Computed values

* CoPdAs6 [C2/m], neutral O interstitial, 32-atom cell, from the pure elements: HSE (remark: doubtful: it includes the strain energy of another functional's geometry) E<sub>f</sub> -0.81 eV
* Ba<sub>2</sub>UNiO<sub>6</sub> [Fm-3m], neutral U-site vacancy, 40-atom simulation cell: GGA-PBEsol (remark: doubtful: the moment doesn't fit the electron count, so bands are partly filled on this k-mesh) net spin magnetisation per cell 5.554 μ_B, highest spin moment of any atom 0.899 μ_B